1. Si(OH)-NH + HF/H<sub>3</sub>O⁺ reaction (aq, Si–N cleavage, corner site of the Si<sub>4</sub>(NH)<sub>6</sub> cage model of silicon nitride, other corners bearing H), 3 further explicit waters, etchant at 1 mol/L, its parts already together, an alternative to the lowest path found, associative path: PBE0-D3(BJ)/SMD//B3LYP-D4 (remark: this method missed its lab check; ωB97M-V's Si-N barriers are far below those from measured etch rates) Gibbs free energy barrier at 25 °C (largest rise from the reactants or any preceding minimum) 23.9 kJ mol⁻¹
2. the aqueous cleavage of the Si-H bond of Si(SiH3)(OH)2-H (a cluster model of silicon) by HF2⁻, 3 further explicit waters, etchant at 1 mol/L, associative path: r²SCAN-D4/SMD//B3LYP-D4 (remark: this method missed its lab check) Gibbs free energy barrier at 25 °C (largest rise from the reactants or any preceding minimum) 42.8 kJ mol⁻¹, log10 of the pseudo-first-order Eyring rate constant per bond in s⁻¹ at 25 °C and 1 mol/L etchant 5.3
3. Si–O bond cleavage in Si(OH)<sub>3</sub>-OSiH<sub>3</sub> (a cluster model of SiO<sub>2</sub>) by HF<sub>2</sub>⁻ in aqueous solution, 1 further explicit water, etchant at 1 mol/L, associative path: ωB97M-V/SMD//B3LYP-D4 (remark: this method missed its lab check; with so few waters the separated reactants lie too high, so the etchant seems too reactive) Gibbs free energy barrier at 25 °C (largest rise from the reactants or any preceding minimum) 38.4 kJ mol⁻¹, log10 of the pseudo-first-order Eyring rate constant per bond in s⁻¹ at 25 °C and 1 mol/L etchant 6.1, log_10 of the per-bond second-order Eyring rate constant (M⁻¹ s⁻¹) at 25 °C in the dilute limit 6.1
4. H<sub>2</sub>SO<sub>4</sub>-induced splitting of SiF<sub>3</sub>-OSiH<sub>3</sub> (SiO<sub>2</sub> model cluster) at its Si–O bond under aqueous conditions, 3 further explicit waters, etchant at 1 mol/L, its parts already together, an alternative to the lowest path found, associative path: LC-ωPBE-D3(BJ)/SMD//B3LYP-D4 (remark: this method missed its lab check) Gibbs free energy barrier at 25 °C (largest rise from the reactants or any preceding minimum) 69.0 kJ mol⁻¹